formula & symmetry & method & net magnetic moment [μB per atom] \\
\hline
CeAu4ZnGa & No. 131 & DFT (PBEsol) & 0.07 \\